Simulation summary

[r2SCAN on HSE06 geometries] GaN, Mn–Cd defect pair (Mn_Ga–Cd_Ga), charge -1, spin 2, about Cs symmetry, nucleus: Mn with 4 N at 1.87 to 2.01 Å, part of the defect and with the most spin: net spin on the atom (in its Voronoi cell) = 3.711 electrons
[DD-PBE0 on HSE06 geometries] monoclinic HfO₂, La–F defect pair (La_Hf–F_O), charge -1, spin 1/2, on the O site with 3 Hf at a mean 2.08 Å, about C1 symmetry, nucleus: Hf with 7 O at 2.04 to 2.25 Å, 5.62 Å from the atom with the most spin (remark: this charge is never the stable one): net spin on the atom (in its Voronoi cell) = 0.010 electrons
[HSE06] diamond-cubic Ge (Fd-3m), Au on Ge's site, at the measured lattice, charge -2, spin 1/2, about Cs symmetry, nucleus: Ge with 4 Ge at 2.45 to 2.46 Å, 7.94 Å from the atom with the most spin, mean of 2 alike (remark: sensitive to the k-mesh): net spin on the atom (in its Voronoi cell) = 0.024 electrons, net s spin on the atom (in its PAW sphere) = 0.003 electrons, net p spin on the atom (in its PAW sphere) = 0.013 electrons, net d spin on the atom (in its PAW sphere) = 0.001 electrons
[HSE06] 4H-SiC, substitutional Pd on the Si site (Pd_Si), 4H polytype, charge +1, spin 1/2, on the hexagonal site of Si, about C3v symmetry, nucleus: Si with 4 C at 1.87 to 1.88 Å, 5.01 Å from the atom with the most spin, mean of 3 alike: net spin on the atom (in its Voronoi cell) = 0.014 electrons, net s spin on the atom (in its PAW sphere) = 0.001 electrons, net p spin on the atom (in its PAW sphere) = 0.002 electrons, net d spin on the atom (in its PAW sphere) = 0.004 electrons
[DD-PBE0 on HSE06 geometries] monoclinic ZrO₂, Ta–Sc defect pair (Ta_Zr–Sc_Zr), charge -1, spin 1/2, about C1 symmetry, nucleus: Zr with 7 O at 2.06 to 2.26 Å, 3.47 Å from the atom with the most spin: net spin on the atom (in its Voronoi cell) = 0.015 electrons
[r2SCAN on HSE06 geometries] zinc-blende SiGe (F-43m), interstitial Zn, an ordered alloy, charge +1, spin 1/2, about Td symmetry, nucleus: Si with 4 Ge at 2.40 Å, 9.91 Å from the atom with the most spin, mean of 12 alike: net spin on the atom (in its Voronoi cell) = 0.006 electrons
[HSE06] Si, Se–Pt defect pair (Se_Si–Pt_Si), charge +1, spin 1/2, about C1 symmetry, nucleus: Si with 4 Si at 2.35 to 2.36 Å, 5.97 Å from the atom with the most spin (remark: sensitive to the k-mesh): net spin on the atom (in its Voronoi cell) = 0.028 electrons, net s spin on the atom (in its PAW sphere) = 0.003 electrons, net p spin on the atom (in its PAW sphere) = 0.011 electrons, net d spin on the atom (in its PAW sphere) = 0.001 electrons
[r2SCAN on HSE06 geometries] HfZrO₄ (Pc, #7), Sc–F defect pair (Sc_Hf–F_O), polar orthorhombic phase, Hf and Zr in alternate (001) planes, charge -1, spin 1/2, on the O site with 2 Hf and 1 Zr at a mean 2.11 Å, about C1 symmetry, nucleus: Sc with 6 O at 2.11 to 2.34 Å and 1 F at 2.13 Å, part of the defect, 3.97 Å from the atom with the most spin: net spin on the atom (in its Voronoi cell) = 0.003 electrons
[PBEsol on HSE06 geometries] InP, H–vacancy defect pair (Hᵢ–V_P), charge +1, spin 1/2, about Cs symmetry, nucleus: In with 4 P at 2.56 to 2.57 Å, 4.26 Å from the atom with the most spin (remark: this charge is never the stable one): net spin on the atom (in its Voronoi cell) = 0.015 electrons
[PBEsol on HSE06 geometries] zircon-type HfSiO₄, vacancy–B defect pair (V_O–B_Si), charge 0, spin 1/2, about Cs symmetry, nucleus: Si with 4 O at 1.62 to 1.63 Å, 3.6 Å from the atom with the most spin: net spin on the atom (in its Voronoi cell) = 0.004 electrons
[PBEsol on HSE06 geometries] zinc-blende GaAs (F-43m), Si on As's site next to a vacancy of As, charge +1, spin 1/2, about Cs symmetry, nucleus: Ga with 1 Si at 2.35 Å and 2 As at 2.42 Å, 4.32 Å from the atom with the most spin (remark: this charge is never the stable one): net spin on the atom (in its Voronoi cell) = 0.087 electrons
[DD-PBE0 on HSE06 geometries] alpha-Al2O3 (R-3c), Ge on Al's site next to La on Al's site, charge +2, spin 1/2, about C1 symmetry, nucleus: La with 11 O at 2.13 to 3.04 Å, part of the defect, 4.13 Å from the atom with the most spin: net spin on the atom (in its Voronoi cell) = 0.026 electrons